{"compound": "Sr5Ca2", "space_group": "C2/m", "system": "(001) surface, 9.1 Å film", "method": "MGGAC", "workfunction [eV]": 2.41}
{"compound": "MnFe3CoNi(110) surface", "space_group": "P4mm", "system": "5.2 Å thick", "method": "r²SCAN", "remark": "doubtful", "workfunction [eV]": 4.61}
{"compound": "Cu5Sn(100) surface", "space_group": "Cmmm", "system": "3.8 Å thick", "method": "r²SCAN+SOC", "workfunction [eV]": 4.31}
{"compound": "Sc5SeS5(100) surface", "space_group": "C2/m", "system": "5.5 Å thick", "method": "HSE06", "workfunction [eV]": 3.27}
{"compound": "Mg3Y4Ru2", "space_group": "P2/m", "system": "(110) surface, 10.2 Å film", "method": "HSE06", "workfunction [eV]": 3.12}
{"compound": "Zr2FeSi2(100) surface", "space_group": "P4/mbm", "system": "6.1 Å thick", "method": "optB88-vdW", "workfunction [eV]": 3.48}
{"compound": "MgCuP", "space_group": "P-62m", "system": "(10-10) surface, 5.4 Å film", "method": "PBEsol", "workfunction [eV]": 3.70}
{"compound": "Mo5Ag(110) surface", "space_group": "C2/m", "system": "7.7 Å thick", "method": "HISS", "workfunction [eV]": 3.90}
{"compound": "Sr2NiCu(11-20) surface", "space_group": "R3m", "system": "8.3 Å thick", "method": "r²SCAN+rVV10", "workfunction [eV]": 2.77}
{"compound": "SrMgAg2Zn2", "space_group": "P-3m1", "system": "(11-20) surface, 9.0 Å film", "method": "HSE06", "workfunction [eV]": 3.54}
{"compound": "Pd2AuZn6(10-10) surface", "space_group": "P-62m", "system": "12.7 Å thick", "method": "TM", "workfunction [eV]": 4.63}
{"compound": "AgInBi(001) surface", "space_group": "Immm", "system": "11.7 Å thick", "method": "HSE06", "workfunction [eV]": 4.25}
{"compound": "TaNbCSe2", "space_group": "P3m1", "system": "two-dimensional structure, 2 ML", "method": "MS-B86bl", "remark": "doubtful: the differences between the cells may be largely numerical noise or rounding", "workfunction [eV]": 4.91}
{"compound": "VB3", "space_group": "R-3m", "system": "(11-20) surface, 5.8 Å film", "method": "r²SCAN+D3(BJ)", "workfunction [eV]": 4.90}
{"compound": "TiMnRuAl(110) surface", "space_group": "F-43m", "system": "6.3 Å thick", "method": "PBEsol", "workfunction [eV]": 4.61}
{"compound": "Sc3NiAl3Si2(10-10) surface", "space_group": "P-62m", "system": "5.7 Å thick", "method": "vdW-DF2", "workfunction [eV]": 3.94}
{"compound": "MgYPt2Si2(11-20) surface", "space_group": "P-3m1", "system": "6.3 Å thick", "method": "r²SCAN+SOC", "workfunction [eV]": 4.30}
{"compound": "Lu2SnCl2", "space_group": "P-3m1", "system": "sheet, 2 layers", "method": "GAM", "workfunction [eV]": 3.60}
{"compound": "Ta4Ir(101) surface", "space_group": "I4/m", "system": "9.0 Å thick", "method": "PBEsol", "workfunction [eV]": 3.68}
{"compound": "V", "system": "(111)-oriented slab, approx. thickness 8 Å, Ta instead of the outermost V", "method": "rVV10+SOC", "workfunction [eV]": 3.75}
{"compound": "Pd5Al6(110) surface", "space_group": "C2/m", "system": "11.0 Å thick", "method": "optB86b-vdW", "workfunction [eV]": 4.46}
{"compound": "Sc4HfPd5(110) surface", "space_group": "P4/mmm", "system": "9.2 Å thick", "method": "HSEsol", "workfunction [eV]": 3.62}
{"compound": "MgIr2Sn2", "space_group": "P-3m1", "system": "(11-20) surface, 8.9 Å film", "method": "r²SCAN", "workfunction [eV]": 4.37}
{"compound": "HfAuAg(110) surface", "space_group": "P4/mmm", "system": "7.5 Å thick", "method": "PBEsol", "workfunction [eV]": 4.46}
{"compound": "CaInF6(001) surface", "space_group": "Fm-3m", "system": "12.9 Å thick", "method": "r²SCAN", "workfunction [eV]": 10.06}
{"compound": "Y2PdAuAl4(010) surface", "space_group": "Amm2", "system": "8.7 Å thick", "method": "PBEsol", "workfunction [eV]": 4.08}
{"compound": "BaAsF(010) surface", "space_group": "C2/m", "system": "4.5 Å thick", "method": "r²SCAN", "workfunction [eV]": 2.76}
{"compound": "Ca2AgCu2(010) surface", "space_group": "C2/c", "system": "11.1 Å thick", "method": "LDA", "workfunction [eV]": 3.30}
{"compound": "L21 ThAu2In(110) surface", "system": "12.5 Å thick", "method": "PBEsol", "workfunction [eV]": 4.04}
{"compound": "Ta4In(001) surface", "space_group": "I4/m", "system": "6.9 Å thick", "method": "r²SCAN", "workfunction [eV]": 3.66}
{"compound": "Ti2TaSi6(001) surface", "space_group": "C222", "system": "6.5 Å thick", "method": "PBEsol", "workfunction [eV]": 3.96}
{"compound": "ScSe(11-20) surface", "space_group": "P-6m2", "system": "12.6 Å thick", "method": "rMS-RPBEl", "workfunction [eV]": 3.01}